DFT results

carbon ditelluride (P4₂/mnm, no. 136) by rev-vdW-DF2 => calculated bandgap 1.08 eV